DFT results

HgK₄As₂ [#166] | r²SCAN+rVV10 | E_form -0.55 eV/atom
RbAgHfTe3 [Cmcm] | r²SCAN+rVV10 | theoretical band gap Eg 0.07 eV
PdSb₂ [#58] | r²SCAN | net magnetic moment μ 0.00 μB/atom
Li5Ca4MgAs5 [R3m] | HSE06 | theoretical Eg^dir 2.31 eV